{"compound": "Al3GaN2P2", "space_group": "Pm", "method": "PBEsol", "average distance from Ga to the nearest atom [angstrom]": 2.029, "average distance from Al to the nearest atom [angstrom]": 1.916}